DFT results

compound, case, theory, remark, result
Si32P4O74 model of phosphosilicate glass with one phosphorus atom per eight silicon atoms, one NH3 molecule, transition-state theory on r2SCAN on r2SCAN+rVV10 geometries, not checked against measurements; the glass is a bond-switching model; uncertain by an order of magnitude or more; a real film may be far more permeable; in some cells a lower path may be missing, "log₁₀[P/(mol m⁻¹ s⁻¹ Pa⁻¹)] for the dilute gas at 200 °C, 5-cell median -20.9; log₁₀[P/(mol m⁻¹ s⁻¹ Pa⁻¹)] for the dilute gas at 400 °C, 5-cell median -19.5; log₁₀[P/(mol m⁻¹ s⁻¹ Pa⁻¹)] for the dilute gas at 900 °C, 5-cell median -17.9"
a-C:H with 36 at.% H (modeled as C96H54), one CO molecule, transition-state theory on r2SCAN on r2SCAN+rVV10 geometries, "not checked against measurements; the glass is a bond-switching model; for the intact gas, which may also react with the glass; uncertain by an order of magnitude or more; a real film may be far more permeable; in some cells a lower path may be missing", "log₁₀[P/(mol m⁻¹ s⁻¹ Pa⁻¹)] for the dilute gas at 25 °C, 5-cell median -49.3; log₁₀[P/(mol m⁻¹ s⁻¹ Pa⁻¹)] for the dilute gas at 200 °C, 5-cell median -36.8; log₁₀[P/(mol m⁻¹ s⁻¹ Pa⁻¹)] for the dilute gas at 400 °C, 5-cell median -30.4"
FSG dielectric (SiOF) with [F] = 7 at.% (Si36F8O68), "one Kr atom, at the migration bottleneck of one glass model, inside a ring with 8 Si and 8 O members, centred 2.41 Å from the nearest atom before gas insertion, tightest contact 2.83 Å from guest Kr to host O", transition-state theory on r2SCAN+rVV10, not checked against measurements; the glass is a bond-switching model; uncertain by an order of magnitude or more; a real film may be far more permeable, "log₁₀ gas permeability in mol·m/(m²·s·Pa), that cell, dilute limit, 200 °C -22.0; log₁₀ gas permeability in mol·m/(m²·s·Pa), that cell, dilute limit, 400 °C -19.7; log₁₀ gas permeability in mol·m/(m²·s·Pa), that cell, dilute limit, 900 °C -17.3"
densified amorphous SiO2, one Cl2 molecule, transition-state theory on rev-vdW-DF2 on r2SCAN+rVV10 geometries, "not checked against measurements; the glass is a bond-switching model; for the intact gas, which may also react with the glass; uncertain by an order of magnitude or more; a real film may be far more permeable; in some cells a lower path may be missing", "log₁₀[P/(mol m⁻¹ s⁻¹ Pa⁻¹)] for the dilute gas at 25 °C, 5-cell median -74.3; log₁₀[P/(mol m⁻¹ s⁻¹ Pa⁻¹)] for the dilute gas at 200 °C, 5-cell median -53.0; log₁₀[P/(mol m⁻¹ s⁻¹ Pa⁻¹)] for the dilute gas at 400 °C, 5-cell median -42.1; log₁₀[P/(mol m⁻¹ s⁻¹ Pa⁻¹)] for the dilute gas at 900 °C, 5-cell median -31.1"
amorphous silicon oxycarbide with 9% C and no H (modelled as Si42C10O64), one HCl molecule, transition-state theory on PBE0-D3(BJ) on r2SCAN+rVV10 geometries, "not checked against measurements; the glass is a bond-switching model; may hold only below about 10^4 Pa; for the intact gas, which may also react with the glass; uncertain by an order of magnitude or more; a real film may be far more permeable; in some cells the top is approximate, as no saddle converged", "log₁₀[P/(mol m⁻¹ s⁻¹ Pa⁻¹)] for the dilute gas at 25 °C, 5-cell median -27.5"
amorphous carbon-doped silicon oxide (SiCOH) with a methyl/Si molar ratio of two thirds (represented by Si27C18O45H54), "one Ar atom, single-cell bottleneck, center-to-nearest-atom distance 1.71 Å in the pristine glass, closest approach 2.58 Å between Ar and H", transition-state theory on r2SCAN+rVV10, not checked against measurements; the glass is a bond-switching model; uncertain by an order of magnitude or more; a real film may be far more permeable, "log₁₀ gas permeability in mol·m/(m²·s·Pa), that cell, dilute limit, 25 °C -13.8; log₁₀ gas permeability in mol·m/(m²·s·Pa), that cell, dilute limit, 200 °C -13.6; log₁₀ gas permeability in mol·m/(m²·s·Pa), that cell, dilute limit, 400 °C -13.5"
hydrogenated amorphous silicon carbonitride (SiCN:H) with 39% H (modelled as Si36N22C28H54), one triplet O2 molecule, transition-state theory on rev-vdW-DF2 on r2SCAN+rVV10 geometries, not checked against measurements; the glass is a bond-switching model; the search can miss sites where the gas takes an electron or reacts; uncertain by an order of magnitude or more; a real film may be far more permeable, "log₁₀[P/(mol m⁻¹ s⁻¹ Pa⁻¹)] for the dilute gas at 25 °C, 5-cell median -20.8; log₁₀[P/(mol m⁻¹ s⁻¹ Pa⁻¹)] for the dilute gas at 200 °C, 5-cell median -18.6; log₁₀[P/(mol m⁻¹ s⁻¹ Pa⁻¹)] for the dilute gas at 400 °C, 5-cell median -17.4"
a-TiO2, "one Ar atom, at the migration bottleneck of one glass model, inside a ring with 5 Ti and 5 O members, centred 1.36 Å from the nearest atom before gas insertion, tightest contact 2.40 Å from guest Ar to host O", transition-state theory on r2SCAN+rVV10, not checked against measurements; a learned potential made the glass; uncertain by an order of magnitude or more; a real film may be far more permeable, "log₁₀ gas permeability in mol·m/(m²·s·Pa), that cell, dilute limit, 25 °C -80.1; log₁₀ gas permeability in mol·m/(m²·s·Pa), that cell, dilute limit, 200 °C -55.7; log₁₀ gas permeability in mol·m/(m²·s·Pa), that cell, dilute limit, 400 °C -43.3"